First-principles data

Within r²SCAN, cesium tin fluoride (Cs3SnF7) in P4/mbm is found to have a mean Bader effective charge Q_B of Cs of 0.93 e, a mean Bader effective charge Q_B of Sn of 2.81 e and a mean Bader effective charge Q_B of F of -0.80 e.
Within r²SCAN, barium platinum fluoride (Ba4PtF) in Cmcm is found to have a mean Bader effective charge Q_B of Ba of 0.70 e, a mean Bader effective charge Q_B of Pt of -1.87 e and a mean Bader effective charge Q_B of F of -0.92 e.
Within r²SCAN, iron iridium germanide (FeIr2Ge4) in C2/m is found to have a mean Bader effective charge Q_B of Fe of 0.28 e, a mean Bader effective charge Q_B of Ir of -0.81 e and a mean Bader effective charge Q_B of Ge of 0.34 e.
Within r²SCAN, BaIrAuGa2 intermetallic in P4/mmm is found to have a mean Bader effective charge Q_B of Ba of 1.35 e, a mean Bader effective charge Q_B of Ir of -1.15 e, a mean Bader effective charge Q_B of Au of -0.69 e and a mean Bader effective charge Q_B of Ga of 0.24 e.
SnGeSe2 in R3m was studied in r2SCAN+rVV10, where its mean Bader effective charge Q_B of Sn equals 0.81 e, its mean Bader effective charge Q_B of Ge equals 0.69 e and its mean Bader effective charge Q_B of Se equals -0.75 e.
Ca6NpO8 in Fm-3m was studied in r2SCAN+U, where its mean Bader effective charge Q_B of Ca equals 1.55 e, its mean Bader effective charge Q_B of Np equals 2.32 e and its mean Bader effective charge Q_B of O equals -1.45 e.
Within r2SCAN+rVV10, rubidium zirconium sulfide (Rb2ZrS3) in Cmcm is found to have a mean Bader effective charge Q_B of Rb of 0.83 e, a mean Bader effective charge Q_B of Zr of 2.11 e and a mean Bader effective charge Q_B of S of -1.25 e.
Within r2SCAN+U, NiV2(PO4)3 in P-1 is found to have a mean Bader effective charge Q_B of Ni of 1.46 e, a mean Bader effective charge Q_B of V of 2.20 e, a mean Bader effective charge Q_B of P of 3.90 e and a mean Bader effective charge Q_B of O of -1.46 e.
potassium samarium telluride (KSmTe2) in R-3m was studied in r2SCAN+rVV10, where its mean Bader effective charge Q_B of K equals 0.79 e, its mean Bader effective charge Q_B of Sm equals 1.78 e and its mean Bader effective charge Q_B of Te equals -1.29 e.
Ca2Ag3GaAl4 intermetallic in P-4m2 was studied in r²SCAN, where its mean Bader effective charge Q_B of Ca equals 1.41 e, its mean Bader effective charge Q_B of Ag equals -1.85 e, its mean Bader effective charge Q_B of Ga equals -1.07 e and its mean Bader effective charge Q_B of Al equals 0.95 e.
calcium metagermanate wollastonite was studied in r²SCAN, where its mean Bader effective charge Q_B of Ca equals 1.64 e, its mean Bader effective charge Q_B of Ge equals 2.45 e and its mean Bader effective charge Q_B of O equals -1.36 e.
Within r²SCAN, LiGa(SO4)2 in C2/m is found to have a mean Bader effective charge Q_B of Li of 0.93 e, a mean Bader effective charge Q_B of Ga of 2.14 e, a mean Bader effective charge Q_B of S of 4.11 e and a mean Bader effective charge Q_B of O of -1.41 e.